According to r²SCAN ΔSCF on r²SCAN+rVV10 geometries, a surface Ta atom (bonded to 5 N, and to Si of the adsorbate; 0.6 Å below the adsorbate-free surface's top heavy atom) beside reacted SiHCl3 (split into Cl2HSi (on Ta) and Cl (on Ta)) on distorted form of the adsorbate-free c-TaN(100) surface (adsorption density 0.65 nm⁻²) (remark: its lab check passed, but had no case like this; the thin slab distorts; the surface is metastable, as it has a lower form; the slab is probably too thin, so it may be 0.4 eV off; its calibration, in a metal, may not carry over; other products may be lower) has an E_B(Ta 4f7/2) (E_F = 0, calibrated to one experimental line) of 23.62 eV.